First-principles data

formula & case & method & remark & d$_{min}$(C–host) [Å] & number of nearest neighbours of C \\
\hline
added carbon atom in amorphous Ta$_{50}$C$_{25}$N$_{25}$ & averaged over supercells, rate-determining saddle of the easiest path percolating through the periodic cell & r2SCAN & a learned potential made the glass & 1.58 & 4.3 \\